Simulation summary

Compound & Space group & System & Method & Result & lab value \\
\hline
Al1 Ga7 Se5 Te3 & P3m1, #156 & - & HSE06+D3 & computed minimum vertical band gap 1.450 eV & - \\
In3Ga3Al4P6As4 & Cm & - & rMS-RPBEl & computed minimum vertical band gap 1.199 eV & - \\
C1 Cs1 F1 O3 Sr1 & P-6m2, #187 & biaxial ε$_∥$ = -2%, (11-20) plane & DD-PBE0 & computed minimum vertical band gap 8.194 eV & - \\
Cd1 Mg1 O4 Zn2 & I-4m2, #119 & - & sX-LDA & computed minimum vertical band gap 3.422 eV & - \\
La2 Nb2 O9 Pb1 & I4/mmm, #139 & constrained to the BaLa$_2$Nb$_2$O$_9$ lattice & HSE06 & computed minimum vertical band gap 3.422 eV & - \\
C$_3$H$_{20}$N$_4$O$_{10}$ & Fmm2, #42 & pressure: 1 GPa & HSE06+D3(BJ) & computed minimum vertical band gap 6.761 eV & - \\
Ag2 Cl6 K1 P1 & R3, #146 & biaxially strained by +3% in the (0001) plane, cell otherwise fixed & HSE06 & computed minimum vertical band gap 3.891 eV; strain energy E$_s$ 1.263 meV per atom; mean in-plane normal stress in the tension-positive convention 0.312 GPa & - \\
Ba1 O4 Pb3 & P-62c, #190 & - & DD-PBE0 & computed minimum vertical band gap 3.083 eV & - \\
Ag2 S3 Si1 & P2$_1$/c, #14 & - & GW (G₀W₀@r²SCAN) & computed minimum vertical band gap 2.692 eV & - \\
rock-salt CdS & - & biaxial ε$_∥$ = -1.5%, (110) plane & HSE06 & computed minimum vertical band gap 2.716 eV; strain energy E$_s$ 4.423 meV per atom; mean in-plane normal stress in the tension-positive convention -2.156 GPa & unstrained CdS (wurtzite, P63mc): band gap 2.5 eV \\
Sr4MgZnSb4 & Cm & +0.75% biaxial strain in the (001) plane & evGW0@r²SCAN & computed minimum vertical band gap 1.478 eV & - \\
Pt2 S6 Ti1 & R-3, #148 & pressure: 6 GPa & HSE06+D3 & computed minimum vertical band gap 1.188 eV; directional harmonic mean hole mass ⟨1/m$_h$*⟩⁻¹ 0.422 m₀ & - \\
Ca1 Ga2 Se2 Te2 & Cccm, #66 & - & HSE06 & computed minimum vertical band gap 1.897 eV; directional harmonic mean hole mass ⟨1/m$_h$*⟩⁻¹ 0.519 m₀; Voigt–Reuss–Hill shear modulus 9.89 GPa; E$_{Hill}$ 26.80 GPa; Hill-averaged Poisson ratio 0.355; polycrystalline P-wave velocity 3.005 km/s & - \\
Ag1 Au1 Br6 Cs8 & Immm, #71 & - & r²SCANh & computed minimum vertical band gap 2.959 eV & - \\
chalcopyrite CuGaS2 & I-42d & -2.4% biaxial strain in the (110) plane & HSE06 & computed minimum vertical band gap 2.325 eV & unstrained CuGaS2 (I-42d): band gap 2.5 eV (77 K, direct, A transition, E parallel c, wavelength derivative reflectivity) \\
Ca4Bi4O8IBr3 & Cm & -1.5% biaxial strain in the (010) plane, other dimensions held & HSE06 & computed minimum vertical band gap 4.371 eV & - \\